With LAK, we obtain for alpha-PbO2-type tin dioxide (-2.4% uniaxial strain along [001]) a median energy of the optical transitions of 10.35 eV. With r2SCAN, we obtain for tetragonal yttrium niobate [I4₁/a, No. 88] (-2% biaxial strain in the (001) plane) a median energy of the optical transitions of 8.719 eV, an energy relative to the unstrained cell of 11.76 meV/atom and a mean in-plane stress, positive in tension of -7.512 GPa. With rev-vdW-DF2, we obtain for Pt₂Sn₂S₃Se₅ [Pm, No. 6] (on the lattice of Ti2Pt2S3Se5) a median energy of the optical transitions of 2.443 eV. With BEEF-vdW, we obtain for alpha-Cu₂BaSe₂ a median energy of the optical transitions of 3.691 eV. Calculations on cubic potassium cadmium fluoride (on the lattice of RbCdF3) with PBEsol+D3(BJ) yield a median energy of the optical transitions of 12.47 eV. With mBEEF, we obtain for MgTe [Fm-3m] (-0.5% uniaxial strain along [001]) a median energy of the optical transitions of 4.936 eV, an energy relative to the unstrained cell of 0.180 meV/atom and a uniaxial stress, positive in tension of -0.430 GPa. Calculations on C₆H₄N₂O₄ [P2₁/c, No. 14] with vdW-DF2 yield a median energy of the optical transitions of 5.130 eV. With HSE06, we obtain for ZnCdCa₂Se₄ [Fmm2, No. 42] a median energy of the optical transitions of 6.210 eV. Calculations on ScLuC₃N₆ [Cm, No. 8] with r2SCAN yield a median energy of the optical transitions of 6.836 eV. With rSCAN, we obtain for CdMg₂O₃ [P2/m, No. 10] a median energy of the optical transitions of 9.781 eV. With HSE06, we obtain for PbSnO₃ (lead metastannate) [R3c, No. 161] a median energy of the optical transitions of 7.869 eV. Calculations on AgCa₂LiCl₆ [R3, No. 146] with N12 yield a median energy of the optical transitions of 9.063 eV. With LDA, we obtain for face-centered cubic Rn a median energy of the optical transitions of 8.939 eV. Calculations on HfTeF₂ [Pmmn, No. 59] with SCAN+rVV10 yield a median energy of the optical transitions of 4.181 eV. Calculations on Tl₂PtF₆ [P3̄m1, No. 164] (-3% uniaxial strain along [1-100]) with PBEsol yield a median energy of the optical transitions of 6.838 eV, an energy relative to the unstrained cell of 1.779 meV/atom and a uniaxial stress, positive in tension of -0.983 GPa. With LAK, we obtain for Ge₂SeTe [Cm, No. 8] a median energy of the optical transitions of 3.018 eV.